First-principles data

Q: What does GW (G₀W₀@r²SCAN) give for Sr3NiO4 [R-3c]?
A: The theoretical band gap is 2.96 eV.